First-principles data

crystal & space group & system & functional & remark & result & lab value \\
\hline
SrLa2SnO6 & R3 & - & MACE-MPA-0 (machine-learned potential) & - & lowest zone-centre optic mode frequency (negative when imaginary) 102.4 cm-1 & - \\
TiTaRe3 & Fmm2, No. 42 & at 5 gigapascals & r2SCAN meta-GGA & - & electronic density of states near the Fermi level (within about 0.2 eV) 0.550 states/eV per atom & - \\
V3CoGaTe8 & R3m, No. 160 & - & SevenNet-0 (machine-learned potential) & - & enthalpy of formation -0.31 eV/atom & - \\
GeTiO3 & I4/m, No. 87 & - & r2SCAN meta-GGA & - & calculated density 3.998 g/cc; average distance from each atom to its closest neighbor 1.841 Å; a-axis length 12.32 Å; unit-cell parameter c 3.688 Å; mean Ge-site bond distance (CN = 5) 2.328 Å & - \\
TiAl3-type VPt3 & - & magnetic moments reversed on every other (001) plane & TM & - & electronic density of states near the Fermi level (within about 0.4 eV) 0.911 states/eV per atom; maximum local spin moment 0.615 μB & VPt3 (phase not stated): ordered moment 1 μB (for V, 1.7 K, atomically ordered) \\
C7H5NS5 & P-1, No. 2 & -0.5% [100] uniaxial strain & rVV10 & - & CBM effective mass 1.29 mₑ & - \\
ZrIr2Co & P4/mmm, No. 123 & - & r2SCAN meta-GGA & - & calculated E_gap 0.00 eV & - \\
VCo4Al3 & P4/mmm & - & HSE06 hybrid DFT & - & magnetization M 0.33 μB/atom & - \\
TiCo2As2 & P-3m1, No. 164 & +1% [1-100] uniaxial strain & PBEsol+DMFT & - & maximum long-time d-shell magnetic moment in the paramagnetic phase 0.185 μB; largest instantaneous d-electron local moment 1.619 μB; quasiparticle mass enhancement 1.346 & - \\
Sn2S3Se & P3m1 & - & rev-vdW-DF2 & - & CBM effective mass 0.33 mₑ & - \\
Fe9Ge & C2/m, No. 12 & - & DFT (PBEsol) & - & spin polarisation near the Fermi level -4.71 %; maximum local spin moment 2.399 μB & - \\
orthorhombic BeSiN2 & Pna2_1, No. 33 & -0.8% [010] uniaxial strain & HSE06@PBE & - & calculated lowest direct bandgap 6.661 eV & - \\
CsLiHgTe2 & I-4m2, No. 119 & - & AM05 & - & Debye temperature from elastic constants 145.2 K & - \\
Hg6S4SeTe & P3m1, No. 156 & -1% [11-20] uniaxial strain & PBE0 & doubtful & calculated lowest direct bandgap 0.791 eV & - \\
Pb3Hg2S4Se & I-4m2, No. 119 & - & DFT (PBEsol) & - & hole effective mass m_h* harmonically averaged over directions 0.797 mₑ & - \\
WZr2S2Se4 & P3m1, No. 156 & - & GFN1-xTB (tight binding) & doubtful: it relaxed to a cell whose proportions differ from the given one's by over 8% & mean atomic volume 21.9 Å³/atom & - \\
Pt4Cu3Al & I4/mmm, No. 139 & +2% equibiaxial strain in (001) & EAM (force field) & doubtful: it relaxed to a cell whose proportions differ from the given one's by over 8% & mean atomic volume 13.5 Å³/atom & - \\
C12H16Cl2AuN4O2 & P-1, No. 2 & -0.8% equibiaxial strain in (001) & r²SCAN+D3(BJ) & doubtful: the average over energy may be far from the value at the Fermi level itself, and can even change the other way & electronic density of states near the Fermi level (within about 0.4 eV) 0.073 states/eV per atom & - \\
K2AgAuSe2 & P-6m2, No. 187 & - & r2SCAN meta-GGA & - & calculated density 5.492 g/cc; average distance from each atom to its closest neighbor 2.894 Å; a-axis length 4.501 Å; unit-cell parameter c 9.323 Å; mean Se-site bond distance (CN = 3) 2.599 Å & - \\
Ba3LaTa4Ir4 & I4mm & on the lattice of Ba3SrTa4Ir4 & r2SCAN meta-GGA & - & electronic density of states near the Fermi level (within about 0.4 eV) 0.881 states/eV per atom & - \\
Ca4Sb2S & I-42d, No. 122 & - & TASK & - & calculated lowest direct bandgap 2.213 eV & - \\
Bi2InS4I & C2/m, No. 12 & +3% equibiaxial strain in (001) & DFT (PBEsol) & doubtful & hole effective mass m_h* harmonically averaged over directions 0.887 mₑ & - \\
Al3Sb2As & Cmcm, No. 63 & - & HSE06 hybrid DFT & - & electronic density of states near the Fermi level (within about 0.4 eV) 0.248 states/eV per atom & - \\
LiZrPdAl & P42/mmc & - & r²SCAN+rVV10 & doubtful: it includes the strain energy of another functional's geometry & E − E(F-43m ordering) 154.7 meV per atom & - \\